Calculated properties

* aqueous conversion of [Ti(C6H5O7)(OH)(H2O)2] (octahedral, singlet, ligand bound by 1 alcohol O and 2 carboxyl O, protonated at carboxyl O) to [Ti(C6H6O7)(OH)2(H2O)] (octahedral, singlet, ligand bound by 1 alcohol O and 2 carboxyl O, protonated at carboxyl O ×2), balanced by liquid water; ligand, in any protonation state: citrate: ωB97M-V/SMD//B3LYP-D4 with 12 explicit outer waters and a learned potential's vibrations (remark: not checked against measurements; unsure by about 10 kJ/mol) ΔG° at 25 °C 15.0 kJ mol⁻¹